Computed values

crystal  symmetry  case  method  remark  result
Ga2TeSe  -  two-dimensional crystal, 2L, parallel, top-layer Te over bottom-layer Ga  DFT (LDA)  doubtful  ionisation energy 5.5 eV
RuBiO3  No. 161  -  DFT (PBEsol)  doubtful  mean density of states in a window of roughly ±0.4 eV centred on EF 0.577 states/eV per atom
Sn2GeSiO8  No. 6  -  DFT (PBEsol)  -  orientationally averaged effective hole mass (harmonic average) 1.510 m_e
hexagonal NiMnSi  -  -  DFT (LDA)  -  theoretical energy band gap 0.0 eV
Pt4S3Se4Te  P3m1  -  DFT (LDA)  -  E_form 0.0 eV atom⁻¹
Hf2CN  R-3m  -  DFT (r2SCAN)  -  atomic volume 12 Å^3/atom
SnCsBrICl  No. 123  (1,1) superlattice  DFT (PBEsol)  -  crystal density 4.114 g/cm3; average nearest-neighbor distance ⟨dNN⟩ 3.105 Å; a-axis length 5.884 Å; length of lattice vector c 11.51 Å; average distance d_avg from I to the 2 nearest atoms 2.942 Å; average distance d_avg from Cl to the 2 nearest atoms 2.942 Å
NiCoTe4  No. 164  (2,2) superlattice  AM05  -  mean density of states in a window of roughly ±0.4 eV centred on EF 0.633 states/eV per atom
NaCuIn2I8  P3m1  2 + 2 superlattice  PBE+D3(BJ)  -  crystal density 5.552 g/cm3; average nearest-neighbor distance ⟨dNN⟩ 3.016 Å; a-axis length 4.176 Å; length of lattice vector c 52.74 Å; average distance d_avg from Na to the 6 nearest atoms 3.122 Å; average distance d_avg from Cu to the 6 nearest atoms 2.834 Å
AuBiNCl  R3m  -  rVV10  -  atomic volume 22 Å^3/atom
SnGaTi4  No. 187  (1,1) superlattice  PW91  -  mean density of states in a window of roughly ±0.4 eV centred on EF 0.927 states/eV per atom
ScSbTe3  -  two-dimensional crystal, 2L, θ = 180°, Te atop Te  DFT (LDA)  -  interlayer binding energy of the bilayer 0.164 J m⁻²